Computed values

| Compound | Space group | Case | Functional | Remark | Result |
|---|---|---|---|---|---|
| BGaN2 | P-4m2, tetragonal | - | PBEsol+D4 | doubtful: the cell and its end members may not have kept one structure | energy of mixing from GaN and BN in the F-43m structure 328.2 meV/atom |
| AsBaGeRh2 | I4mm, tetragonal | +1.5% (001) biaxial strain | GGA-PBEsol | without LO-TO splitting | highest zone-center phonon frequency 253 cm⁻¹ |
| BrI5InNa2Sb | P1, triclinic | - | MACE-MPA-0 (machine-learned potential) | - | transverse speed of sound in a polycrystal 1.039 km/s; elastic Debye temperature 100.2 K |
| delafossite ScCuO2 | R-3m | - | r²SCAN | without LO-TO splitting | highest zone-center phonon frequency 701 cm⁻¹ |
| Li5Mg | P-62m, hexagonal | fixed MgSn5 cell | r²SCAN | without LO-TO splitting | highest zone-center phonon frequency 237 cm⁻¹ |
| CHf3O2 | I4/mmm, tetragonal | - | SevenNet-l3i5 (machine-learned potential) | - | volume 12.7 Å³ per atom |
| F6MoSr | P312, trigonal | +1.6% (11-20) biaxial strain | GGA-PBEsol | - | largest spin moment on one atom 1.232 μB; energy relative to the unstrained cell 0.815 meV/atom; mean in-plane stress, positive in tension 0.537 GPa |
| AuNi | Pm-3m | - | GGA-PBEsol | - | formation energy 0.09 eV per atom |
| AgAu2Zn | P4/mmm, tetragonal | at a pressure of 3 GPa | GGA-PBEsol | - | volume 15.7 Å³ per atom |
| As2Be3H3SbSr3 | R3, rhombohedral | - | HSE | - | theoretical band gap 2.11 eV |
| AgLi3O6Si2 | P2_1, monoclinic | - | HSE | - | theoretical band gap 3.82 eV |
| Ge3Si4Sn | Pm, monoclinic | - | HSE | - | volume 22.7 Å³ per atom |